We ran LDA on a MnBSi(010) slab (P2_1/m) (7.1 Å film) and found that its workfunction is 4.83 eV.
When the (10-10) surface of Sc3Pd2Cu (P-3m1) (8.0 Å film) is calculated with r2SCAN+SOC, the workfunction is 3.41 eV.
We ran PBEsol on a LaRuIrP2(100) slab (P4/nmm) (8.4 Å film) and found that its workfunction is 3.91 eV.
When a RuCo5Al6(010) slab (Cmmm) (18.1 Å film) is calculated with r²SCAN, the workfunction is 4.87 eV.
When a β-RbCO2(010) slab (5.6 Å film) is calculated with LDA, the workfunction is 3.86 eV.
We ran HSE06 on a Sc2MnRh3(010) slab (Cmmm) (19.7 Å film) and found that its workfunction is 3.91 eV.
When a PtHg(110) slab (P4/mmm) (16.8 Å film) is calculated with PBEsol, the workfunction is 4.83 eV.
We ran HSE06 on a LaAg2Zn2(100) slab (I4/mmm) (6.4 Å film) and found that its workfunction is 3.35 eV.
When a Ta3WRu2(101) slab (P4/mmm) (12.0 Å film) is calculated with WC, the workfunction is 4.33 eV.
When a free-standing 2D crystal of ordered Zr0.25Ti0.75Te2 is calculated with r²SCAN, the workfunction is 4.99 eV.
We ran optB88-vdW on a Ti2Co3Si(10-10) slab (P6_3/mmc) (4.1 Å film) and found that its workfunction is 3.78 eV.
We ran HSE06 on a V2TaNb2C5(110) slab (C2/m) (11.6 Å film) and found that its workfunction is 4.20 eV.
We ran HISS on a Mg5Rh6Bi(010) slab (Cmmm) (6.6 Å film) and found that its workfunction is 4.28 eV.
We ran r2SCAN+SOC on a BaAu2GaGe(100) slab (P4/nmm) (9.2 Å film) and found that its workfunction is 3.65 eV.
When a Ca2MgNi2(100) slab (Immm) (8.3 Å film) is calculated with OFR2, the workfunction is 3.08 eV.
When a Rh4Pt5Zn(110) slab (P4/mmm) (7.7 Å film) is calculated with PBEsol, the workfunction is 5.40 eV.